Computed values

Task: estimate the GLLB-SC result for the (010) surface of SnS in Pnma (8.1 Å film).
Answer: calculated band gap 2.1 eV
In experiments on bulk SnS (Pnma), the band gap is 1.06 eV (single crystal, 300 K, indirect, XPS and IPES).

Q: What does RPBE give for a neutral Ag vacancy in chalcopyrite AgGaS2 in I-42d (32-atom cell) (remark: doubtful)?
A: The net spin moment of the cell is 0.012 μB and the largest spin moment on one atom is 0.001 μB.

Q: What does GGA-PBE give for the (100) surface plane of tetragonal SrHfO3 (5.8 Å thick) (remark: doubtful)?
A: The calculated band gap is 3.5 eV.
When bulk SrHfO3 (cubic perovskite, Pm-3m) is measured, the band gap is 6.1 eV.

Q: What does LDA give for a two-dimensional structure of SnSSe in Pm (1-layer)?
A: The ionization energy is 6.3 eV.

Q: What does SevenNet-0 (machine-learned potential) give for LaAuO2 in R-3m?
A: The formation energy is -2.2 eV/atom.

Q: What does PW91 give for a neutral vacant lanthanum site in MgLa2Ni2 in P4/mbm (calculated in a cell of 30 atoms)?
A: The density of states within about 0.4 eV of the Fermi level is 0.737 states/eV per atom.

Q: What does PBE+D3(BJ) give for a two-dimensional structure of HfPtS4 in P2/m (1-layer) (remark: doubtful: the cell's symmetry or starting geometry may have kept it from a lower structure)?
A: The mean electron effective mass is 0.39 m_e.

Task: estimate the r²SCAN result for Al4ZrTiO10 in Amm2.
Answer: volume 11 Å³/atom

Task: estimate the HSE06@PBE result for the (11-20) surface plane of MgZnSSe in P3m1 (6.1 Å thick).
Answer: electron affinity 3.1 eV

Task: estimate the PBE+D3(BJ) result for the (11-20) surface plane of Ge2SiC in P3m1 (3.6 Å thick).
Answer: electron affinity 4.4 eV

Task: estimate the GGA-PBE result for the (110) surface of beta-brass (CuZn) in Pm-3m (6.3 Å film).
Answer: density of states within about 0.2 eV of the Fermi level 0.374 states/eV per atom

Q: What does PET-OMat-S (machine-learned potential) give for a neutral S vacancy (site 2 of 4) in a sheet of W2MoS4Se2 (27-atom cell, from the pure elements)?
A: The formation energy is 3.1 eV.